Computed values

crystal & space group & method & remark & enthalpy of mixing ΔH_mix from the P21/m end members GeSi2N4 and HfSi2N4 [meV atom⁻¹] \\
\hline
HfGeSi4N8 & Pm & PET-MAD-S 1.6+D3(BJ) (machine-learned potential) & doubtful: the cell and its end members may not have kept one structure & 37.01 \\